Formula & System & Method & Remark & Result \\
\hline
SiO2/GaN stack with interfaces on the polar GaN faces & O atom (bonded to 1 Si at 1.59 Å and 1 Ga at 1.79 Å with an angle of 121°; 3.0 Å from the defect's centre; 1.3 Å into the amorphous SiO2 from the interface at the N face (000-1) of GaN) at an N dangling bond (backed by three Ga) with O in place of the N (charge 0; 1.0 Å into the GaN from the interface at the N face (000-1) of GaN) in a stack & HSE06 ΔSCF & atoms' shifts narrowly missed their lab check; one small model of the interface & core-level O 1s binding-energy shift (relative to the mean line inside the amorphous SiO2 without the defect) -1.25 eV \\
amorphous In-Ga-Zn oxide (In:Ga:Zn = 1:4:1) & O atom (neighbours Ga at 1.87 Å (which has 5 O), Ga at 1.89 Å (5 O), In at 2.14 Å (6 O); 2.59 Å from the defect) at an O vacancy holding one H (charge -1; as H on metal; the missing O was bonded to 2 Ga; nearest metals Ga at 1.9 Å, Ga at 2.3 Å, Zn at 2.6 Å, Ga at 2.9 Å and Zn at 3.0 Å) & r2SCAN ΔSCF & not checked against measurements; a learned potential made the glass; metals trap two of the electrons, and in HSE06 such forms are almost never as stable as charge +1; without the cell's charged background, about 0.2 eV higher per unit of positive charge & core-level O 1s binding-energy shift (relative to its element's mean in the defect-free film) -0.56 eV \\
gallium zinc oxide (amorphous, 1 Ga per 1 Zn) & random atom, pristine & LAK ΔSCF on r2SCAN geometries & not checked against measurements; a learned potential made the glass & core-level O 1s binding-energy shift (relative to its element's mean in the defect-free film, mean over the 5 sites where it's bonded to 3 Ga) 0.24 eV; core-level O 1s binding-energy shift (relative to its element's mean in the defect-free film, mean over the 12 sites where it's bonded to 1 Ga and 2 Zn) -0.29 eV; core-level O 1s binding-energy shift (relative to its element's mean in the defect-free film, mean over the 12 sites where it's bonded to 1 Ga and 3 Zn) 0.01 eV; core-level Zn 2p binding-energy shift (relative to its element's mean in the defect-free film, mean over 16 sites) 0.13 eV; core-level Zn 2p binding-energy shift (relative to its element's mean in the defect-free film, lowest of 16 sites) -0.54 eV; core-level Zn 2p binding-energy shift (relative to its element's mean in the defect-free film, highest of 16 sites) 1.05 eV \\
amorphous In3GaZn2O8 with an amorphous Al2O3 overlayer & O atom (bonded to 3 Al at 1.83 to 1.93 Å; 4.7 Å from the defect's centre; 4.0 Å into the amorphous Al2O3 from the interface) at an O vacancy (charge +2; 0.4 Å into the amorphous Al2O3 from the interface) in a stack & PBEsol ΔSCF on HSE06 geometries & atoms' shifts narrowly missed their lab check; one small model of the interface; includes a wider rearrangement of the stack; not converged with the cell's size & core-level O 1s binding-energy shift (relative to the same atom without the defect) 1.39 eV; initial-state part of the O 1s shift (relative to the same atom without the defect) 1.40 eV \\
a-HfO2 on monolayer WS2 & O atom (bonded to 3 Hf at 2.01 to 2.17 Å; 2.5 Å from the defect's centre; 4.1 Å into the amorphous HfO2 from the interface) at an O vacancy (charge 0; 3.2 Å into the amorphous HfO2 from the interface) in a stack & HSE06 ΔSCF on HSE06+D3(BJ) geometries & atoms' shifts narrowly missed their lab check; one small model of the interface & core-level O 1s binding-energy shift (relative to the mean line inside the amorphous HfO2 without the defect) -0.02 eV \\
bare GaAs(110) & O atom (bonded to H and C) of intact adsorbed HCOOH, coverage 0.74 per nm² & r2SCAN ΔSCF on r2SCAN+rVV10 geometries & not checked against measurements; less sure, as electrons probably drifted into a level that the hole pulls down & core-level O 1s binding-energy shift (relative to O bonded to H and C in gaseous HCOOH) -1.63 eV; final-state (screening) part of the O 1s shift (relative to O bonded to H and C in gaseous HCOOH) -2.69 eV \\
amorphous Ga-Zn oxide (Ga:Zn = 2:1) & O atom (neighbours Ga at 1.83 Å (which has 4 O), Ga at 1.87 Å (4 O), Zn at 2.00 Å (4 O)), defect-free, quenched sample 5 & LAK ΔSCF on r2SCAN geometries & not checked against measurements; a learned potential made the glass & core-level O 1s binding-energy shift (relative to its element's mean in the defect-free film) 0.17 eV \\
amorphous 3:2:1 indium-gallium-zinc oxide & O atom (of a hydroxyl; neighbours Zn at 2.00 Å (which has 4 O), In at 2.26 Å (5 O), In at 2.34 Å (6 O); H at 0.980 Å; 0.98 Å from the defect) at interstitial H (charge -1; as a hydroxyl; nearest metals In at 2.4 Å, Zn at 2.4 Å, In at 2.5 Å, Ga at 2.6 Å and In at 3.1 Å) & HSE06 ΔSCF on r2SCAN geometries & a learned potential made the glass; metals trap two of the electrons, and in HSE06 such forms are almost never as stable as charge +1; without the cell's charged background, about 0.2 eV higher per unit of positive charge & core-level O 1s binding-energy shift (relative to its element's mean in the defect-free film) 1.12 eV \\
(0001)-oriented wurtzite-phase ZnO, surface-hydroxylated to 5.6 bridging OH groups/nm² & O atom (in HOZn; bonded to H and Zn, and to Zn of the surface) of the adsorbed product of the step O-ZnMe* + H2O → O-Zn(OH)* + CH4 (earlier: ZnMe2 binds at O-H and loses Me as CH4), 0.92 nm⁻² coverage & r2SCAN ΔSCF on r2SCAN+rVV10 geometries & not checked against measurements; the slab has an unscreened polarization field; the product may have lower forms & core-level O 1s binding-energy shift (relative to O bonded to 2 H in gaseous H2O) -5.19 eV; initial-state part of the O 1s shift (relative to O bonded to 2 H in gaseous H2O) -1.73 eV; final-state (screening) part of the O 1s shift (relative to O bonded to 2 H in gaseous H2O) -3.46 eV \\
hydroxylated monoclinic HfO2(-111), with 2.3 terminal OH and 2.3 bridging OH per nm² & O atom (bonded to C, and to Hf of the surface; one of 3 alike) of intact adsorbed dicobalt hexacarbonyl tert-butylacetylene, coverage 0.76 per nm² & PBEsol ΔSCF on r2SCAN+rVV10 geometries & not checked against measurements; less sure, as electrons probably drifted into a level that the hole pulls down & core-level O 1s binding-energy shift (relative to O bonded to C in gaseous CCTBA) -0.23 eV \\
amorphous 5:1:6 indium-gallium-zinc oxide & O atom (neighbours Zn at 1.98 Å (which has 3 O), Zn at 1.99 Å (4 O), Zn at 2.02 Å (4 O), In at 2.30 Å (6 O); 2.33 Å from the defect) at an O vacancy holding one H (charge +1; as H on metal; the missing O was bonded to 4 Zn; nearest metals Zn at 1.9 Å, Zn at 1.9 Å, Zn at 1.9 Å, Zn at 2.2 Å and Ga at 3.4 Å) & HSE06 ΔSCF on r2SCAN geometries & not checked against measurements; a learned potential made the glass; without the cell's charged background, about 0.2 eV higher per unit of positive charge & core-level O 1s binding-energy shift (relative to its element's mean in the defect-free film) 0.42 eV \\
amorphous SiO2 with an amorphous HfO2 overlayer & O atom (bonded to 3 Hf at 2.06 to 2.11 Å; 3.9 Å from the defect's centre; 2.1 Å into the amorphous HfO2 from the interface) at interstitial H (charge +1; 5.8 Å into the amorphous HfO2 from the interface) in a stack & PBEsol ΔSCF on HSE06 geometries & atoms' shifts narrowly missed their lab check; one small model of the interface & core-level O 1s binding-energy shift (relative to the mean line inside the amorphous HfO2 without the defect) 0.17 eV; initial-state part of the O 1s shift (relative to the mean line inside the amorphous HfO2 without the defect) 0.15 eV; final-state (screening) part of the O 1s shift (relative to the mean line inside the amorphous HfO2 without the defect) 0.02 eV \\